DFT results

Q: What does DFT-PBEsol give for TaNbTi2C2 [P3m1] (on the lattice of TaNbMo2C2)?
A: The density of states within about 0.2 eV of the Fermi level is 0.937 states/eV per atom, the Drude plasma energy (mean over directions) is 4.252 eV, the Drude plasma energy (in the basal plane) is 4.302 eV, the Drude plasma energy (along c) is 4.150 eV, the resistivity times mean free path, ρλ (mean over directions) is 8.466 10⁻¹⁶ Ω m² and the resistivity times mean free path, ρλ (in the basal plane) is 8.207 10⁻¹⁶ Ω m².

Q: What does TASK give for LaPdSb [No. 216]?
A: The calculated band gap is 0.61 eV.

Task: estimate the PET-OMat-S (machine-learned potential) result for Pt₂Ni₄AlGe₅ [No. 139].
Answer: lowest optical phonon at the zone centre (negative if imaginary) -30.71 cm⁻¹

Task: estimate the DFT-PBEsol result for Al₃PSb₂ [No. 119] (at 6 gigapascals).
Answer: lowest optical phonon at the zone centre (negative if imaginary) 43.33 cm⁻¹